Simulation summary

According to MACE-MPA-0 (machine-learned potential), a Sr atom occupying a Na lattice site (site 3 of 3) in Na5NpO6 (sodium neptunium oxide) (C2/m) (1 in 15) has a substitution energy of -2.60 eV.
At the PBEsol level, a Rh atom occupying a Fe lattice site in CuAl2-type iron distannide (1 in 8) (remark: not the ground state) shows a substitution energy of -1.05 eV.
According to LDA, a Li atom occupying an Au lattice site in Au2 Ca1 Cu1 In3 Y2 (Cm) (1 in 6) (remark: doubtful: it includes the strain energy of another functional's geometry) has a substitution energy of 1.56 eV.
At the SevenNet-l3i5 (machine-learned potential) level, a C atom occupying a N lattice site in Zr3InN2 (zirconium indium nitride) (P63/mmc) (1 in 12) shows a substitution energy of 1.44 eV.
At the HSE06 level, Ga substituting for Fe in MnFe2Ni2 (R-3m) (1 in 14) (remark: doubtful: it includes the strain energy of another functional's geometry) shows a substitution energy of -0.63 eV.
According to PET-OMAD-S (machine-learned potential), a Zr atom occupying an In lattice site in thortveitite-type indium digermanate (1 in 6) has a substitution energy of -4.83 eV.
At the HSE06 level, a Co atom occupying an Al lattice site in Cu2Sb-type manganese aluminum germanide (P4/nmm) (1 in 8) (remark: doubtful: it includes the strain energy of another functional's geometry) shows a substitution energy of 0.10 eV.
According to r2SCAN, a Sr atom occupying a Zr lattice site (8-fold site) in Zr5Ge3 (zirconium germanide) (P63/mcm) (1 in 20) has a substitution energy of 2.90 eV.
According to PET-OMat-S (machine-learned potential), a Mn atom occupying a vanadium lattice site (site 2 of 3) in Sc-V-Ru compound ScV3Ru4 (P4/mmm) (1 in 12) has a substitution energy of -0.05 eV.
According to r2SCAN, Pb substituting for Sn in PdAgSn4 (P4/mmm) (1 in 16) has a substitution energy of 0.07 eV.
According to r2SCAN, Zr substituting for Sc in Sc2Rh5B2Ge (P4/mbm) (1 in 8) has a substitution energy of 0.44 eV.
According to PBEsol, Cu substituting for Au in In2Au2Sn (P-3m1) (1 in 12) has a substitution energy of 0.66 eV.